Calculated properties

We ran r2SCAN meta-GGA on calcium ferrite-type CaAl2O4 in Pnma and found that its ion-clamped dielectric constant is 3.34, its minimum optical vibrational frequency is 148 cm⁻¹, its max. Gamma-point phonon frequency (incl. LO/TO splitting) is 814 cm⁻¹ and its dielectric factor 1/ε∞ − 1/ε0 in the Fröhlich coupling is 0.210.

When DyTaO$_{4}$ in P$\bar{1}$ is calculated with r2SCAN meta-GGA, the κ$_{lat}$ along the a axis at 300 K from the phonon Boltzmann equation in r2SCAN is 3.82 W/(m·K), the κ$_{ph}$(300 K) parallel to b from the Peierls–Boltzmann equation at the r²SCAN level is 4.21 W/(m·K), the phonon thermal conductivity along the c axis at 300 K from r2SCAN Boltzmann transport calculations is 2.36 W/(m·K), the phonon mean free path at 50% cumulative lattice thermal conductivity at 300 K (BTE, r2SCAN) is 14.8 nm, the mean κ$_{lat}$ at 300 K with no phonon–isotope scattering (r2SCAN phonon BTE) is 3.49 W/(m·K) and the 4ph scattering rate Γ$_{4ph}$ normalised by the total rate for heat-carrying modes at 300 K (BTE with r2SCAN force constants) is 9.1 %.